Task: estimate the r2SCAN+rVV10 result for P-3m1 Sc2C(01-11) on P63mc GaN(10-10) (remark: this method failed a lab check: work of separation).
Answer: work of separation (WoS) 2.41 J m⁻²

Task: estimate the r2SCAN+rVV10 result for marcasite-type CuSe2(101) grown on tetragonal PbF4(001) (remark: this method failed a lab check: work of separation).
Answer: work of separation (WoS) 0.860 J m⁻²

Task: estimate the r2SCAN+rVV10 result for a film of Pb(111) on Ti2N(101) (anti-rutile type).
Answer: interfacial cleavage energy 2.02 J m⁻², work of adhesion (capped at twice the metal surface energy) 0.931 J m⁻², contact angle 0 ° and interface spacing 2.18 angstrom

Q: What does r2SCAN+rVV10 give for hexagonal BN(0001) grown on trigonal CaMg2Sb2(10-11)?
A: The work of separation (WoS) is 0.298 J m⁻², the closest atomic contact across the interface is 2.90 angstrom and the interface dipole Δ is -0.574 eV.

Q: What does r2SCAN+rVV10 give for Pt(001) on Y2Si2O7(110) (thortveitite structure) (remark: this method failed a lab check: a work of adhesion's change between two substrates)?
A: The interfacial cleavage energy is 1.17 J m⁻², the work of adhesion (capped at twice the metal surface energy) is 1.17 J m⁻² and the contact angle is 122 °.

Task: estimate the r2SCAN+rVV10 result for face-centered cubic Ag(111) grown on rhombohedral Ga2O3(0001) (remark: this method failed a lab check: work of separation).
Answer: work of separation (WoS) 1.14 J m⁻²

Task: estimate the r2SCAN+rVV10 result for C2/m CuAl(11-2) on Pnma P2O5(100) (remark: this method failed a lab check: work of separation).
Answer: work of separation (WoS) 0.219 J m⁻²

Q: What does r2SCAN+rVV10 give for hexagonal Ti(0001) grown on cubic Rb2O(111) (remark: this method failed a lab check: work of separation)?
A: The work of separation (WoS) is 0.498 J m⁻².

Q: What does r2SCAN+rVV10 give for cubic CaF2(111) grown on fluorite ThO2(111)?
A: The work of separation (WoS) is 1.64 J m⁻², the closest atomic contact across the interface is 2.37 angstrom and the interface dipole Δ is -0.00882 eV.

Q: What does r2SCAN+rVV10 give for cubic NaBr(100) grown on cubic CuI(100)?
A: The work of separation (WoS) is 0.276 J m⁻², the closest atomic contact across the interface is 2.47 angstrom and the interface dipole Δ is -1.46 eV.

Task: estimate the r2SCAN+rVV10 result for B1 NaI(100) grown on tetragonal Li2CN2(101).
Answer: work of separation (WoS) 0.378 J m⁻², closest atomic contact across the interface 2.48 angstrom and interface dipole Δ 0.612 eV

Task: estimate the r2SCAN+rVV10 result for Fm-3m SrS(100) on I-42d AgGaS2(101).
Answer: work of separation (WoS) 0.576 J m⁻², closest atomic contact across the interface 2.49 angstrom and interface dipole Δ -1.57 eV

Q: What does r2SCAN+rVV10 give for B1 KI(110) grown on hexagonal K3P(0001)?
A: The work of separation (WoS) is 0.324 J m⁻², the closest atomic contact across the interface is 3.15 angstrom and the interface dipole Δ is 0.0995 eV.

Q: What does r2SCAN+rVV10 give for cubic NaCl(100) grown on tetragonal AgGaSe2(110)?
A: The work of separation (WoS) is 0.182 J m⁻², the closest atomic contact across the interface is 2.32 angstrom and the interface dipole Δ is -0.686 eV.

Q: What does r2SCAN+rVV10 give for hexagonal LaCu2(10-10) grown on hexagonal Hf5Si3(10-11)?
A: The work of separation (WoS) is 3.81 J m⁻², the closest atomic contact across the interface is 2.28 angstrom and the Φ(LaCu2) − Φ(Hf5Si3) is 0.238 eV.

Task: estimate the r2SCAN+rVV10 result for cubic RbCl(100) grown on orthorhombic Cu2CdGeS4(110).
Answer: work of separation (WoS) 0.305 J m⁻², closest atomic contact across the interface 2.67 angstrom and interface dipole Δ -1.08 eV